| Compound | Symmetry | Case | Theory | Surface energy [J/m2] |
|---|---|---|---|---|
| Th2N2Se | P-3m1 | (11-20) surface, 8.0 Å film | hybrid DFT (HSE06) | 1.15 |